Q: What does PET-OMAD-S+D3(BJ) (machine-learned potential) give for α-Zn3P2 (-2% biaxial strain in the (001) plane)?
A: The energy relative to the unstrained cell is 4.883 meV/atom and the mean in-plane stress, positive in tension is -2.300 GPa.

Q: What does GGA-PBEsol give for Sn4PbS5 in R-3m (+2.4% uniaxial strain along [0001], other dimensions held)?
A: The energy relative to the unstrained cell is 3.586 meV/atom and the uniaxial stress, positive in tension is 2.047 GPa.

Task: estimate the r²SCAN+D3(BJ) result for C14H4S12 in P-1 (-3% biaxial strain in the (001) plane).
Answer: energy relative to the unstrained cell 2.483 meV/atom and mean in-plane stress, positive in tension -0.947 GPa

Q: What does PET-OMat-S (machine-learned potential) give for AgNiCoSb4 in C2/m (-0.5% biaxial strain in the (010) plane)?
A: The energy relative to the unstrained cell is 0.341 meV/atom and the mean in-plane stress, positive in tension is -0.528 GPa.

Task: estimate the PET-OMAD-S (machine-learned potential) result for In2Ba3O6 in I4/mmm (+1.5% uniaxial strain along [100], other dimensions held).
Answer: energy relative to the unstrained cell 1.684 meV/atom and uniaxial stress, positive in tension 2.055 GPa

Q: What does GGA-PBEsol give for ScYLa2O6 in P2_1/c (+1.6% biaxial strain in the (001) plane, other dimensions held)?
A: The energy relative to the unstrained cell is 7.806 meV/atom and the mean in-plane stress, positive in tension is 5.700 GPa.

Task: estimate the GGA-PBEsol result for Ti2ZrBa3O9 in Pmm2 (+3% biaxial strain in the (010) plane, other dimensions held).
Answer: energy relative to the unstrained cell 21.11 meV/atom and mean in-plane stress, positive in tension 8.063 GPa

Q: What does BEEF-vdW give for MoO3 in Cmcm (+0.5% uniaxial strain along [010]) (remark: doubtful: it relaxed to a cell whose proportions differ from the given one's by over 8%)?
A: The energy relative to the unstrained cell is -0.056 meV/atom and the uniaxial stress, positive in tension is 0.098 GPa.

Q: What does PET-OMat-S+D3(BJ) (machine-learned potential) give for InAlAgLiS4 in I-4 (+0.75% shear strain between [001] and [100])?
A: The energy relative to the unstrained cell is 0.092 meV/atom and the shear stress is 0.192 GPa.

Q: What does SevenNet-l3i5 (machine-learned potential) give for Ga2Ru in Fddd (+0.5% biaxial strain in the (001) plane)?
A: The energy relative to the unstrained cell is 0.547 meV/atom and the mean in-plane stress, positive in tension is 1.195 GPa.

Task: estimate the HSE result for InGa4P4Sb in Imm2 (+1% biaxial strain in the (001) plane).
Answer: energy relative to the unstrained cell 1.638 meV/atom and mean in-plane stress, positive in tension 1.158 GPa

Task: estimate the r²SCAN result for Zn4Cu3Mn in P4/mmm (+1.5% biaxial strain in the (100) plane, other dimensions held) (remark: doubtful).
Answer: energy relative to the unstrained cell 4.414 meV/atom and mean in-plane stress, positive in tension 3.700 GPa

Q: What does r²SCAN+D3(BJ) give for HfSe3 in Cmcm (+0.5% biaxial strain in the (010) plane)?
A: The energy relative to the unstrained cell is 0.492 meV/atom and the mean in-plane stress, positive in tension is 0.686 GPa.

Q: What does GAM give for TaZr5Ge4 in P4/m (-2% biaxial strain in the (001) plane)?
A: The energy relative to the unstrained cell is 14.37 meV/atom and the mean in-plane stress, positive in tension is -5.814 GPa.

Q: What does PET-MAD-S 1.6+D3(BJ) (machine-learned potential) give for MoWAs2Br2 in P3m1 (+1% biaxial strain in the (0001) plane)?
A: The energy relative to the unstrained cell is 2.378 meV/atom and the mean in-plane stress, positive in tension is 1.807 GPa.

Task: estimate the r²SCAN+D3(BJ) result for beta-InSe in P6_3/mmc (+1% biaxial strain in the (0001) plane).
Answer: energy relative to the unstrained cell 1.473 meV/atom and mean in-plane stress, positive in tension 0.815 GPa